First-principles data

- InMg2CuSe4 (Cm): r2SCAN density 4.43 g/cm³, energy above competing phases 34 meV/atom, cohesive energy 3.46 eV/atom